{"formula": "monoclinic HfO2(-111) hydroxylated to 2.3 bridged and 2.3 terminal OH groups/nm²", "case": "surface O atom (bonded to 3 Hf, and to Hf of the adsorbate; 1.5 Å below the adsorbate-free surface's top heavy atom) beside the adsorbed product of the step O-H* + O-Hf(NMe2)3* → (O)2Hf(NMe2)2* + HNMe2 (earlier: Hf(NMe2)4 binds at O-H and loses NMe2 as HNMe2), coverage 0.76 × 10¹⁴ cm⁻²", "xc": "r2SCAN+rVV10", "remark": "the product may have lower forms", "shortest O–Hf bond [angstrom]": 2.15, "d_max(O–Hf) [angstrom]": 2.24, "O–Hf(ads) bond length [angstrom]": 2.31}